According to LAK on r²SCAN geometries, a Zn atom (bonded to 4 O at 1.94 to 2.03 Å) in amorphous In-Ga-Zn-O (In:Ga:Zn = 1:2:1) (non-defective cell, melt-quench realization 5) (remark: such values missed their lab check; a learned potential made the glass) has a C_Q (e²qQ/h) of ⁶⁷Zn of 16.8 MHz.